Simulation summary

Crystal  Case  Functional  Remark  net Bader charge of the adsorbate [e]  Change in surface work function after adsorption [eV]  top harmonic vibrational frequency of the adsorbed species [1/cm]
Cl-precovered Mo(110) (8.9 Cl per nm²) with adsorbed CH3CHOH  cell cross-section 1.12 nm^2  rev-vdW-DF2  the layer rearranges into a higher form than its reference, and a lower one may exist; an adsorbed state may be short-lived  -0.37  -0.19  3289
CH3 adsorbed on Rh(211) precovered with 9.4 CO per nm²  1.07 nm² cell  rev-vdW-DF2  the layer rearranges into a higher form than its reference, and a lower one may exist  -0.04  0.04  3080
CH3CH2I on CH2CHCH2-precovered Ir(111) (2.9 CH2CHCH2/nm²)  cell cross-section 1.03 nm^2  rev-vdW-DF2  -  0.21  -0.26  3034
CH3OH adsorbed on Ru(10-15) precovered with p-cymene at 0.6 molecules per nm²  1.69 nm² cell, cymene: p-cymene  rev-vdW-DF2  the search may have missed a lower arrangement of the layer  -0.02  -0.16  3163